DFT results

1. Zr diffusion along the Σ7 (21-30)[0001] symmetric tilt grain boundary in hcp Ru: r²SCAN (remark: this method missed its lab check) activation energy for migration of the Zr–vacancy pair on Ru sites along [0001] 2.77 eV, activation energy for migration of the Zr–vacancy pair on Ru sites along [4-510] 3.96 eV, migration activation energy E<sub>m</sub> of interstitial(cy) Zr parallel to [4-510] 5.14 eV